Compound, Symmetry, System, Theory, Density of states within about 0.2 eV of the Fermi energy [states/eV per atom]
TaVB3, Cmcm, "(001) surface, 6.1 Å film", PBEsol, 0.408